DFT results

Sc2N (space group P-3m1), at the lattice parameters of Sc2O; vdW-DF-cx; lowest optical phonon at the zone centre (negative if imaginary) 220.3 cm⁻¹
Al2Ta (space group P6/mmm); GGA-PBEsol; lowest optical phonon at the zone centre (negative if imaginary) 111.6 cm⁻¹
Zn5MgTe6 (space group P3m1), (10-10) in-plane biaxial strain of +1.6%, no out-of-plane cell relaxation; r²SCAN; lowest optical phonon at the zone centre (negative if imaginary) 24.43 cm⁻¹; mean electronic relative permittivity 7.297; long-wavelength refractive index (mean over directions) 2.701
AgNi2Co (space group R-3m); EAM (force field); lowest optical phonon at the zone centre (negative if imaginary) 54.39 cm⁻¹
Pb2SSe (space group I41/amd), under an applied pressure of 2 GPa; r²SCAN; lowest optical phonon at the zone centre (negative if imaginary) 31.59 cm⁻¹
stannite copper zinc germanium sulfide (space group I-42m), under uniaxial strain of +0.8% in the [001] direction; GGA-PBEsol; lowest optical phonon at the zone centre (negative if imaginary) 80.77 cm⁻¹
Sr2N2Cl (space group C2/c); HISS; lowest optical phonon at the zone centre (negative if imaginary) 89.73 cm⁻¹
Sr2SiF8 (space group C2/m), under uniaxial strain of +1% in the [001] direction; SevenNet-l3i5 (machine-learned potential); lowest optical phonon at the zone centre (negative if imaginary) 76.38 cm⁻¹